Computed values

crystal  system  functional  remark  result
amorphous InGaZnO$_4$ (a-InGaZnO$_4$)  O atom (bonded to 2 Ga and 1 Zn at 1.83 to 2.02 Å), defect-free, quenched sample 4  DFT-r2SCAN  such values missed their lab check; a learned potential made the glass  ¹⁷O NMR quadrupolar coupling parameter C_Q 6.09 MHz; EFG asymmetry parameter η 0.21
amorphous SiO$_2$ (densified)  one NH3 molecule, at one cell's lowest site, centred 2.89 Å from the nearest atom of the undisturbed glass, closest contact H to O 2.24 Å, at rest  r2SCAN+rVV10  the glass is a bond-switching model  highest harmonic frequency from the guest-only partial Hessian 3590 1/cm; 2nd highest harmonic frequency of the guest (host atoms fixed) 3550 1/cm; 3rd highest harmonic frequency of the guest (host atoms fixed) 3450 1/cm; 4th highest harmonic frequency of the guest (host atoms fixed) 1650 1/cm; 5th highest harmonic frequency of the guest (host atoms fixed) 1630 1/cm; 6th highest harmonic frequency of the guest (host atoms fixed) 1100 1/cm